Computed values

MACE-MPA-0+D3(BJ) (machine-learned potential) predicts that Ba$_3$SrPBr$_5$ in Imm2 has a compression modulus of 25 GPa.

SevenNet-0 (machine-learned potential) predicts that WPd$_8$ in I4/mmm has a compression modulus of 173 GPa.

MACE-MPA-0 (machine-learned potential) gives Y$_8$CoCu$_3$S$_4$ in Cm a compression modulus of 79 GPa.

MACE-MPA-0 (machine-learned potential) predicts that Fe$_{10}$SnPb in C2/m has a compression modulus of 155 GPa.

MACE-MPA-0 (machine-learned potential) gives Hf$_2$TaC$_2$N in P3m1 a compression modulus of 299 GPa.

MACE-MPA-0 (machine-learned potential) predicts that Ti8AgAuGa6 in I4/mmm has a compression modulus of 128 GPa.

PET-OMat-S (machine-learned potential) predicts that Ag2CdSiS3Te in Cm has a compression modulus of 46 GPa.

PET-OMat-S+D3(BJ) (machine-learned potential) gives Sb2Se3S in Cm a compression modulus of 31 GPa.

PET-OMat-S (machine-learned potential) predicts that TiNi$_4$Al$_5$ in P4/mmm has a compression modulus of 145 GPa.

DFT-PBEsol gives Hf$_5$MoRu$_4$ in P4/mmm a compression modulus of 204 GPa.

DFT-PBEsol predicts that MnFe$_2$Co$_3$ in P4/mmm has a compression modulus of 213 GPa.

MACE-MPA-0 (machine-learned potential) gives Cd$_2$HfTiO$_6$ in R3 a compression modulus of 136 GPa.

DFT (r2SCAN) gives Zr$_2$PtPd in Pmn2$_1$ a compression modulus of 162 GPa.

PET-OMAD-S+D3(BJ) (machine-learned potential) predicts that Cd8TeSe4S3 in P3m1 has a compression modulus of 57 GPa.

PET-OMat-S (machine-learned potential) predicts that CaY$_2$Au$_3$ in P4/mmm has a compression modulus of 64 GPa.

DFT-PBEsol predicts that Mo$_3$N$_2$ in R$\bar{3}$c has a compression modulus of 340 GPa.

DFT (r2SCAN) predicts that Mg2Pt5AsP in P4mm has a compression modulus of 164 GPa.

DFT-PBEsol predicts that BaCuBiSe3 in P21/m has a compression modulus of 43 GPa.

DFT-PBEsol gives HfPd$_5$In$_4$ in P4/mmm a compression modulus of 135 GPa.

PET-MAD-S 1.6 (machine-learned potential) gives MgTiZn$_2$ in Fm$\bar{3}$m a compression modulus of 77 GPa.

PET-MAD-S 1.6 (machine-learned potential) gives Ca$_6$MoWO$_{12}$ in R$\bar{3}$ a compression modulus of 114 GPa.

DFT-PBEsol gives CdZnGe$_2$O$_6$ in C2/c a compression modulus of 84 GPa.

PET-OMat-S (machine-learned potential) predicts that Mg$_6$PtGa$_2$ in P$\bar{6}$2m has a compression modulus of 54 GPa.

PET-OMAD-S (machine-learned potential) gives Li$_2$BaAs$_2$ in I4/mmm a compression modulus of 38 GPa.

hybrid DFT (HSE06) predicts that Hf4NbVGe4 in P4/m has a compression modulus of 160 GPa.

MACE-MPA-0+D3(BJ) (machine-learned potential) gives Rb$_2$TlTb$_3$S$_6$ in C2/m a compression modulus of 43 GPa.

DFT (r2SCAN) gives FeMn$_2$Pd$_2$Ni$_3$ in P2/m (remark: not the ground state) a compression modulus of 158 GPa.

PET-MAD-S 1.6 (machine-learned potential) gives Ti$_4$SiN$_3$ in P6$_3$/mmc a compression modulus of 205 GPa.

DFT-PBEsol gives Hf$_3$TiNb$_2$CoSb$_2$ in Amm2 a compression modulus of 150 GPa.

DFT-PBEsol predicts that RuPdGeSi in Pmn2$_1$ has a compression modulus of 192 GPa.

DFT (r2SCAN) predicts that Sn$_2$SSe$_2$Te in Imm2 has a compression modulus of 36 GPa.

hybrid DFT (HSE06) predicts that MgZnSi$_2$Sb$_2$As$_2$ in C2 has a compression modulus of 59 GPa.